Calculated properties

We ran r2SCAN+rVV10 on a surface Ge atom (bonded to 3 Ge, and to In of the adsorbate; 0.3 Å below the adsorbate-free surface's top heavy atom; one of 2 alike) beside the adsorbed product of the step InMe2* → InMe* + Me* (earlier: InMe3 dissociates at its bond to Me) on bare Ge(100) in the p(2×2) buckled-dimer reconstruction (0.78 nm⁻² coverage) (remark: the product may have lower forms) and found that its shortest Ge–Ge bond length is 2.49 Å, its maximum Ge–Ge bond length is 2.52 Å and its Ge(surface)-In(adsorbate) bond distance is 2.69 Å.